At the r2SCAN+rVV10 level, the reaction [C2H2O2]H* + RuO4 → [C2H2O2]ORuO2(OH)* at a full inhibitor layer of acetic acid (bound by AcOH + OH* → C2H3O2* + H2O; 3.4 per nm²), less one molecule per cell, on amorphous SiO2 with 4.1×10¹⁴ OH/cm² (1.45 nm² cell) (remark: one patch of a glass that a learned potential made; the slab has a lower form) shows a transition-state H–O distance (reacting atoms) of 1.07 Å, a transition-state C–O distance (reacting atoms) of 2.42 Å and a transition-state C–H distance (reacting atoms) of 1.61 Å.